Simulation summary

GaAs5Se6Te3 [P3m1], biaxial ε∥ = +3%, (0001) plane / r2SCAN+D3(BJ) / energy relative to the unstrained cell 14.09 meV/atom / mean in-plane stress, positive in tension 2.997 GPa
Sn2GeSeTe2 [P3m1] / HLE17 / hole mass (harmonic mean over directions) 0.332 m_e
intermetallic Nb3Ta2Mo2 [R-3m] / vdW-DF3-opt1 / theoretical band gap 0.00 eV
tetragonal zircon bismuth vanadate, biaxial ε∥ = -1.6%, (100) plane / HSE06+BSE / binding energy of the lowest direct exciton 0.477 eV / energy of the lowest bright exciton 3.300 eV / refractive index at 589 nm with excitons 2.451; vs measured: unstrained BiVO4 (phase not stated): refractive index = 2.45 (single crystal, at 670 nm, mean refractive index)
TiPt2Al [P4/mmm], -2% biaxial strain in the (001) plane / SCAN / volume 14.1 Å³ per atom
Mo3S4Se2 [Cm], at 4 GPa / PET-MAD-S 1.6+D3(BJ) (machine-learned potential) / volume 17.3 Å³ per atom
Cr8Ir [I4/mmm], +3% uniaxial strain along [001] / DFT (r2SCAN) / density of states within about 0.2 eV of the Fermi level 0.956 states/eV per atom / uniaxial stress, positive in tension 11.74 GPa
manganese copper sulfide MnCu4S5 [I-4] / DFT (PBEsol) / lattice constant a 8.117 Å / lattice constant c 5.139 Å / density 4.605 g/cm³ / mean distance to the nearest neighbour 2.171 Å / shortest distance from S to its first shell of neighbours 2.125 Å / longest distance from S to its first shell of neighbours 2.267 Å
scandium tantalum carbide ScTaC2 [Pmmn], [100] axis strained uniaxially by -2% / DFT (r2SCAN) / density of states within about 0.2 eV of the Fermi level 0.119 states/eV per atom / energy relative to the unstrained cell 6.983 meV/atom / uniaxial stress, positive in tension -9.510 GPa
Hf5SSe5Te4 [P3m1] / DFT (r2SCAN) (remark: doubtful: it includes the strain energy of another functional's geometry) / formation energy -1.34 eV per atom
cesium lead cobalt hydride CsPbCoH6 [Cm] / DFT (PBEsol) / volume 13.7 Å³ per atom
Mn4P2O9 [Pnma] / MACE-MPA-0 (machine-learned potential) (remark: without LO-TO splitting) / highest zone-center phonon 1098 cm⁻¹